Crystal & Space group & System & Method & Remark & Result \\
\hline
Al2Cu & #140 & randomly distributed C interstitials, concentration of 11.9 per 100 host sites & PBEsol & - & crystallographic density D_x 4.43 g/cc; volume change relative to the perfect crystal with the same number of lattice sites (uncertainty at least 0.5 percentage points) 5.2 % \\
Cu & #225 & randomly distributed N interstitials, concentration of 5.8 per 100 host sites & PBEsol & - & crystallographic density D_x 8.99 g/cc; volume change relative to the perfect crystal with the same number of lattice sites (uncertainty at least 0.5 percentage points) 5.0 % \\
Hf0.5Zr0.5O2 with the monoclinic P21/c structure, La acceptors on 6.25% of the cation sublattice, O-site vacancies (1.56%) providing charge compensation & - & epitaxially strained to the (001) plane of the polar phase at -3% biaxial strain, in its own lowest-energy orientation, single Hf15Zr15La2O63 SQS & r2SCAN+rVV10 & - & volumetric mass density 8.208 g/cc; effective infrared-active mode frequency 356 cm^-1 \\
solid Ru(C9H12)(acac)2 (C9H12 has SMILES C1=CC2CC=CC(C1)C2) & - & molecular crystal, space group P-1, Z = 2 in the primitive cell & rev-vdW-DF2 & - & mass per unit volume 1.606 g/cc \\
Si-substituted Hf0.5Zr0.5O2 (monoclinic, P21/c) with a Si cation fraction of 6.25% & - & epitaxially strained to the (001) plane of the polar phase at 0% biaxial strain, in its own lowest-energy orientation, single Hf15Zr15Si2O64 SQS & r2SCAN+rVV10 & the monoclinic phase is strongly distorted & volumetric mass density 7.843 g/cc; effective infrared-active mode frequency 352 cm^-1 \\
AlMo3 & #223 & random substitution of aluminum by molybdenum, c = 3.1/100 per lattice site, or 12% relative to Al sites only & PBEsol & - & crystallographic density D_x 9.02 g/cc; volume change relative to the perfect crystal with the same number of lattice sites (uncertainty at least 0.5 percentage points) 0.7 % \\
Ir & #225 & randomly distributed B interstitials, concentration of 12.0 per 100 host sites & PBEsol & - & crystallographic density D_x 21.3 g/cc; volume change relative to the perfect crystal with the same number of lattice sites (uncertainty at least 0.5 percentage points) 7.3 % \\
solid MoF6 & - & molecular crystal, space group Pnma, 4 formula units per primitive cell & rev-vdW-DF2 & the volume may be wrong, to judge by measurements & mass per unit volume 3.398 g/cc; minimum lattice parameter, min(a, b, c) 4.997 Å; intermediate lattice parameter 8.655 Å; longest lattice parameter 9.487 Å; lowest Γ-point optical phonon wavenumber 30 cm^-1 \\